Calculated properties

compound  space group  functional  formation energy per atom [eV atom⁻¹]
Al2Li6GeO8  P-1, #2  r2SCAN  -2.50